With LDA, we obtain for vacancy-compensated Ho-doped Pca2₁ HfO2, Ho on 12.5% of cation sites and vacancies on 3.12% of O sites (σ = 0, Hf28Ho4O62 SQS (one configuration), monodomain, direction 1 = longest axis, direction 3 = +P defined from the fluorite structure) (remark: not checked against measurements) a stiffness coefficient C44 of 76 GPa, a stiffness coefficient C55 of 66 GPa and a stiffness coefficient C66 of 105 GPa. Calculations on an unsupported (110) film with a thickness of 1.86 nm, made of CoSi (cobalt monosilicide) [#198] (36 layers of atoms, both sides ending in Si and cut 0.58 Å out from the next Co/Si plane) with r²SCAN (remark: this method missed its lab check on elements' work functions; magnetic here, unlike the bulk, perhaps spuriously) yield a Φ of 5.04 eV. Calculations on solid Mn2(C4H14NSi2)4 (C4H14NSi2 has SMILES C[SiH](C)[N-][SiH](C)C) (crystal of discrete molecules packed in P-1, 1 f.u. in the primitive cell) with r2SCAN-D4//rev-vdW-DF2 (remark: the same calculation in rev-vdW-DF2 missed its lab check on differences between like compounds; melting and decomposition are ignored; this method overstates metal-organics' vapor pressures, on average over tenfold; the crystal's bond lengths may be wrong, to judge by measurements; a very soft mode may overstate the entropy and pressure) yield a log10 of the 25 °C saturation vapor pressure in Pa of -5.5, a log10 of the 150 °C saturation vapor pressure in Pa of 2.1, a log10 of the 200 °C saturation vapor pressure in Pa of 4.0, a log10 of the 250 °C saturation vapor pressure in Pa of 5.6 and a subl. temp. (VP = 1 mmHg) of 423 K. With HSE06//r2SCAN+rVV10, we obtain for the removal of one surface atom as LaF3(g) on rearranged form of fluorinated hexagonal La2O3(0001), with F, after replacing 2.5 O per nm² by 2 F each (1.20 nm² cell) (remark: not checked against measurements; a rebuilt layer, which a real surface needn't reach; an upper bound) an E_rem, lowest value among the sites found, any ligands sourced from the surface of 3.57 eV. Calculations on nitrogen-site iridium in VN (vanadium mononitride) [#187] with r²SCAN (remark: not checked against measurements; may not be converged with the cell's size) yield an E_sol(Ir) vs. bulk Ir and N2 of 10.07 eV. With ωB97M-V/SMD//B3LYP-D4, we obtain for Si–Si bond rupture in aqueous medium with HF2⁻ as the etching species (silicon represented by the cluster SiH2(SiH3)–SiH3) (associative path, 1 extra explicit water, 1 M etchant) (remark: this method missed its lab check; with so few waters the separated reactants lie too high, so the etchant seems too reactive) an electronic energy of the pre-reaction complex with respect to the separated reactants of -13.2 kJ mol⁻¹, an electronic energy of transition state 1 (silicon–fluorine bond formation) referenced to the infinitely separated reactants of 13.4 kJ mol⁻¹, an electronic energy of the adduct intermediate relative to the separated reactants of 8.3 kJ mol⁻¹, a TS2 electronic energy relative to separated reactants (Si-Si bond breaking, 2 H transfers) of 75.5 kJ mol⁻¹ and an electronic energy of the post-reaction complex with respect to the separated reactants of -119.7 kJ mol⁻¹. Calculations on zinc-site copper in ordered Mg0.5Zn0.5O [#26] (atomically ordered alloy) with HSE06 (remark: this method missed its lab check on levels) yield a full width at half maximum of the emission band at 300 K for electron capture at charge +1 of 0.64 eV. With HSE06, we obtain for gallium-site cadmium complexed with gallium-site manganese in GaN (gallium(III) nitride) (charge +1, spin 1, about Cs symmetry, nucleus: Ga with 4 N at 1.88 to 2.05 Å, 3.26 Å from the atom with the most spin, mean of 2 alike) (remark: the isotropic part lacks core polarization) an isotropic hyperfine parameter a(⁶⁹Ga) of 24.9 MHz and a dipolar hyperfine coupling T(⁶⁹Ga) (A∥ = A_iso + 2T) of 1.57 MHz. Calculations on C diffusion along the Σ5 (001) twist grain boundary in bcc Mo with PBEsol (remark: the same calculation in r2SCAN missed its lab check) yield an Em of interstitial C along [310] of 1.92 eV and an Em of interstitial C along [-130] of 1.92 eV. Calculations on an H atom (of a hydroxyl; nearest O at 0.974 and 2.13 Å; its O has Zn at 2.07 Å (which has 4 O), In at 2.22 Å (6 O), In at 2.35 Å (6 O)) at interstitial H (charge +1; as a hydroxyl; nearest metals Zn at 2.4 Å, In at 2.5 Å, Zn at 2.5 Å, In at 2.6 Å and Zn at 3.0 Å) in indium zinc oxide (amorphous, 1 In per 3 Zn) with HSE06 on r2SCAN geometries (remark: such values missed their lab check, which had only other elements; a learned potential made the glass) yield a ²H quadrupole coupling C_Q (eQV_zz/h) of 0.280 MHz and an EFG asymmetry parameter η of 0.02. With r²SCAN, we obtain for 3C-SiC (F-43m) containing 3.0×10²¹ cm⁻³ of substitutional Ti_C (6.25% of the C sublattice) (periodic dopant array, charge state q = 0, cell fixed to the undoped r2SCAN lattice, local symmetry 3m, no SOC) (remark: not checked against measurements) a host-band free-carrier count per dopant of 0.00. Calculations on phosphorus-site carbon complexed with indium-site silicon in InP (indium(III) phosphide) (most stable geometry for each charge state) with r²SCAN yield a lowest principal elastic dipole moment at charge 0 (positive sign: defect expands the lattice) of -19.8 eV, a second-largest principal component of the elastic dipole tensor for charge state 0 (positive if the defect expands the lattice) of -17.1 eV and a largest principal value of the elastic dipole tensor in charge state 0 (positive for lattice expansion) of -17.1 eV.